Computed values

Calculations on Cu_n (n = 4) on an α-cristobalite SiO<sub>2</sub>(101) slab carrying 4.9 surface Si-CH<sub>3</sub> units per nm² (no chemical reaction with the support) with r2SCAN+rVV10 (remark: this method missed its lab check; the flat form isn't level) yield an energy of the heaped or upright form less the flat-lying form of -0.22 eV.
Calculations on a 5-atom Cu cluster on bare cubic TaN(100), distorted (unreacted with the surface) with RPBE (remark: the same calculation in r2SCAN+rVV10 missed its lab check; a soft, vacancy-free slab, unlike the real crystal; the flat form isn't level) yield an energy of the heaped or upright form less the flat-lying form of 0.26 eV.
Calculations on copper cluster (n = 6) on a monolayer WSe<sub>2</sub> support (no chemical reaction with the support) with HSE06+D3(BJ)//r2SCAN+rVV10 (remark: the same calculation in r2SCAN+rVV10 missed its lab check) yield an energy of the heaped or upright form less the flat-lying form of -0.14 eV.
With rev-vdW-DF2, we obtain for molybdenum cluster (n = 6) on a bare alpha-phase Al<sub>2</sub>O<sub>3</sub>(0001) substrate (no chemical reaction with the support) (remark: the same calculation in r2SCAN+rVV10 missed its lab check; the flat form isn't level) an energy of the heaped or upright form less the flat-lying form of -0.16 eV.
With r2SCAN+rVV10, we obtain for ruthenium cluster (n = 6) on a monolayer WS<sub>2</sub> support (no chemical reaction with the support) (remark: this method missed its lab check; its magnetic state differs between methods; the flat form isn't level) an energy of the heaped or upright form less the flat-lying form of -2.24 eV.
With r2SCAN+rVV10, we obtain for Cu_4/TiC(100) (clean surface) (no chemical reaction with the support) (remark: this method missed its lab check) an energy of the heaped or upright form less the flat-lying form of 0.51 eV.
Calculations on Pd_3 on Si(111) terminated with 1 ML CH<sub>3</sub>, counted as one CH<sub>3</sub> per top Si atom (no chemical reaction with the support) with rev-vdW-DF2 (remark: the same calculation in r2SCAN+rVV10 missed its lab check; may include a change of the surface itself; a lower flat form between the capping groups may have been missed; rests on an intact structure that is metastable against reacting with the surface; the flat form may be barely stable, or a saddle) yield an energy of the heaped or upright form less the flat-lying form of -0.94 eV.
Calculations on Ru_5 on clean monoclinic HfO<sub>2</sub>(-111) (no chemical reaction with the support) with r2SCAN+rVV10 (remark: this method missed its lab check) yield an energy of the heaped or upright form less the flat-lying form of -1.23 eV.
With r2SCAN+rVV10, we obtain for Pt_6/TiN(100) (clean surface) (no chemical reaction with the support) (remark: this method missed its lab check; a larger cell may hold a lower, longer shape) an energy of the heaped or upright form less the flat-lying form of 0.19 eV.
With RPBE, we obtain for Ti(0001)-supported Sb2 cluster (no chemical reaction with the support) (remark: the same calculation in r2SCAN+rVV10 missed its lab check; the slab's magnetism may be an artefact) an energy of the heaped or upright form less the flat-lying form of 3.23 eV.
With r2SCAN+rVV10, we obtain for Ni_6/GaN(10-10) (clean surface) (no chemical reaction with the support) (remark: this method missed its lab check; the flat form isn't level) an energy of the heaped or upright form less the flat-lying form of 0.29 eV.
Calculations on a 4-atom Rh cluster on Mo(110) (unreacted with the surface) with r2SCAN+rVV10 (remark: this method missed its lab check) yield an energy of the heaped or upright form less the flat-lying form of 2.94 eV.
With RPBE, we obtain for Ru6 cluster on Ru(0001) (no chemical reaction with the support) (remark: the same calculation in r2SCAN+rVV10 missed its lab check) an energy of the heaped or upright form less the flat-lying form of 1.33 eV.
Calculations on a 6-atom Ir cluster on Cu(100) (unreacted with the surface) with RPBE (remark: the same calculation in r2SCAN+rVV10 missed its lab check; a larger cell may hold a lower, longer shape) yield an energy of the heaped or upright form less the flat-lying form of 1.31 eV.
Calculations on indium cluster (n = 4) on a monolayer MoS<sub>2</sub> support (no chemical reaction with the support) with rev-vdW-DF2 (remark: the same calculation in r2SCAN+rVV10 missed its lab check; a larger cell may hold a lower, longer shape) yield an energy of the heaped or upright form less the flat-lying form of 0.68 eV.
Calculations on Ag_6 cluster on graphene (no chemical reaction with the support) with r2SCAN+rVV10 (remark: this method missed its lab check) yield an energy of the heaped or upright form less the flat-lying form of 0.12 eV.
Calculations on Ru_2/MgO(100) (clean surface) (no chemical reaction with the support) with rev-vdW-DF2 (remark: the same calculation in r2SCAN+rVV10 missed its lab check) yield an energy of the heaped or upright form less the flat-lying form of 0.63 eV.
With RPBE, we obtain for Ta(110)-supported Sb4 cluster (no chemical reaction with the support) (remark: the same calculation in r2SCAN+rVV10 missed its lab check; a much lower form may have been missed) an energy of the heaped or upright form less the flat-lying form of 4.11 eV.
Calculations on Mo_2 on monolayer h-BN (no chemical reaction with the support) with HSE06+D3(BJ)//r2SCAN+rVV10 (remark: the same calculation in r2SCAN+rVV10 missed its lab check; the flat form isn't level) yield an energy of the heaped or upright form less the flat-lying form of 0.19 eV.
Calculations on a 5-atom Mo cluster on W(110) (unreacted with the surface) with PBEsol (remark: the same calculation in r2SCAN+rVV10 missed its lab check) yield an energy of the heaped or upright form less the flat-lying form of 1.79 eV.
Calculations on tungsten cluster (n = 2) on a monolayer MoTe<sub>2</sub> support (no chemical reaction with the support) with rev-vdW-DF2 (remark: the same calculation in r2SCAN+rVV10 missed its lab check; rests on an intact structure that is metastable against reacting with the surface) yield an energy of the heaped or upright form less the flat-lying form of 0.20 eV.
Calculations on a 6-atom Ru cluster on monolayer 1T-PtSe2 (unreacted with the surface) with rev-vdW-DF2 (remark: the same calculation in r2SCAN+rVV10 missed its lab check; rests on an intact structure that is metastable against reacting with the surface; the flat form isn't level) yield an energy of the heaped or upright form less the flat-lying form of -1.78 eV.
Calculations on Ag3 cluster on Ag(111) (no chemical reaction with the support) with r2SCAN+rVV10 (remark: this method missed its lab check) yield an energy of the heaped or upright form less the flat-lying form of 0.81 eV.
Calculations on a 3-atom Rh cluster on clean beta-phase Si<sub>3</sub>N<sub>4</sub>(0001) (no chemical reaction with the support) with r2SCAN+rVV10 (remark: this method missed its lab check; an atom lies within the surface; the surface is metastable, as it has a lower form) yield an energy of the heaped or upright form less the flat-lying form of 1.83 eV.